Q: What does r²SCAN give for MgScNO [P4/mmm]?
A: The elastic stiffness constant C44 is 160.6 GPa, the νH is 0.190, the longitudinal wave speed cL in a polycrystal is 9.927 km s⁻¹, the shear sound speed (polycrystalline) is 6.140 km s⁻¹ and the θD^el is 918.7 K.

Q: What does PET-OMat-S (machine-learned potential) give for the indium aluminum nitride InAl4N5 [I-4]?
A: The elastic stiffness constant C44 is 152.1 GPa, the νH is 0.249, the Vickers hardness predicted by an empirical model is 15.99 GPa, the longitudinal wave speed cL in a polycrystal is 8.682 km s⁻¹, the shear sound speed (polycrystalline) is 5.017 km s⁻¹ and the θD^el is 733.4 K.

Q: What does SevenNet-0 (machine-learned potential) give for intermetallic LaAlPb2 [P-3m1]?
A: The elastic stiffness constant C44 is 7.90 GPa, the maximum zone-centre phonon frequency ω_max of the modelled cell is 215.6 cm⁻¹, the νH is 0.414, the longitudinal wave speed cL in a polycrystal is 2.538 km s⁻¹, the shear sound speed (polycrystalline) is 0.973 km s⁻¹ and the θD^el is 105.3 K.

Task: estimate the PET-MAD-S 1.6 (machine-learned potential) result for intermetallic Y3Zn2Ga [P-3m1].
Answer: elastic stiffness constant C44 29.96 GPa, νH 0.270, longitudinal wave speed cL in a polycrystal 4.363 km s⁻¹, shear sound speed (polycrystalline) 2.449 km s⁻¹ and θD^el 286.6 K

Task: estimate the MACE-MPA-0 (machine-learned potential) result for the zirconium niobium ruthenium carbide ZrNbRuC [P-6m2].
Answer: elastic stiffness constant C44 44.17 GPa, νH 0.353, longitudinal wave speed cL in a polycrystal 5.838 km s⁻¹, shear sound speed (polycrystalline) 2.782 km s⁻¹ and θD^el 379.1 K

Q: What does MACE-MPA-0 (machine-learned potential) give for intermetallic Mo3Ru2Ni [P-6m2]?
A: The elastic stiffness constant C44 is 63.54 GPa, the νH is 0.380, the longitudinal wave speed cL in a polycrystal is 5.925 km s⁻¹, the shear sound speed (polycrystalline) is 2.607 km s⁻¹ and the θD^el is 360.1 K.

Q: What does MACE-MPA-0 (machine-learned potential) give for CaMgP [I4/mmm]?
A: The elastic stiffness constant C44 is 38.84 GPa, the νH is 0.191, the longitudinal wave speed cL in a polycrystal is 6.519 km s⁻¹, the shear sound speed (polycrystalline) is 4.029 km s⁻¹ and the θD^el is 477.3 K.

Task: estimate the SevenNet-l3i5 (machine-learned potential) result for the tantalum vanadium germanide TaVGe [P-62m].
Answer: elastic stiffness constant C44 74.63 GPa, νH 0.357, longitudinal wave speed cL in a polycrystal 4.636 km s⁻¹, shear sound speed (polycrystalline) 2.188 km s⁻¹ and θD^el 295.1 K